Simulation summary

Formula, Symmetry, System, Method, r2SCAN work of adhesion to Cu(001) [J/m^2], Wad/W_coh with Cu(001) (r2SCAN), Specific interfacial energy in contact with copper (001) using the r2SCAN functional [J/m^2]
Ir₄Be₃Si, "I4/mmm, no. 139", partner: Cu(001), r²SCAN, 2.87, 0.82, 1.54
CsScHf₃Zr₈N₁₆, "R-3m, no. 166", partner: Cu(001), r²SCAN, 0.03, 0.01, 1.89